DFT results

* Cd2 Cu3 S3 Se2 in R3m, No. 160: MACE-MPA-0 (machine-learned potential) shear modulus (Hill average) 16.70 GPa, Young's modulus (Hill average) 45.65 GPa, elastic constant C11 79.67 GPa, elastic constant C12 48.28 GPa, elastic constant C13 38.91 GPa, elastic constant C33 104.4 GPa
* Ta2NbCo9 in P-3m1, +1.5% uniaxial strain along [11-20]: GGA-PBEsol volume 11.6 Å³ per atom